Calculated properties

Ru at the Σ5 symmetric tilt grain boundary with [001] tilt axis and (310) GB plane in bcc W, solute concentration at the boundary of 1 atom/0.79 nm² by DFT-PBEsol (remark: the same calculation in r2SCAN missed its lab check) => segregation energy from a substitutional site in bulk W (negative if bound) (most stable site) -0.99 eV
tin segregated at the W(001)∥TiN(001) coincidence interface, one solute per 0.80 nm² of interface, lattice-matched at 8:9 surface cells with a 45° twist, mismatch strain of -0.2% and -0.2% taken up by TiN by DFT-PBEsol (remark: not checked against measurements; an idealized interface, with no sites tried inside the TiN) => segregation energy from a substitutional site in bulk W (negative if bound) (most stable site) -1.72 eV